Computed values

Pt5Ag7 [P-3m1]
functional: r2SCAN+rVV10
calculated band gap: 0.00 eV

magnesium beryllium telluride (MgBe3Te4) [P-43m]
functional: HSE06 hybrid DFT
calculated band gap: 2.85 eV